{"formula": "low-cristobalite SiO₂ (101) facet terminated by single silanols at 4.9/nm²", "case": "C atom (in C10H25HfN2O; bonded to 2 H, N and C; one of 2 alike) of the adsorbed product of the step O-Hf(NEtMe)3* + tBuOH → O-Hf(NEtMe)2(OtBu)* + HNEtMe (earlier: Hf(NEtMe)4 binds at O-H and loses NEtMe as HNEtMe), θ = 0.61 nm⁻²", "xc": "PBEsol ΔSCF on r²SCAN+rVV10 geometries", "remark": "its lab check passed, but had no case like this; the product may have lower forms", "binding energy E_b of the carbon 1s level with respect to the vacuum level of the surface without adsorbates (calibrated to one measured line) [eV]": 290.56}